DFT results

Ga2 N1 P1(11-20) surface (space group P3m1), film thickness 7.1 Å; PBE; E_vac − E_CBM 4.31 eV
GaBP2 (space group P3m1), (11-20) surface, 3.5 Å film; PBEsol; E_vac − E_CBM 4.38 eV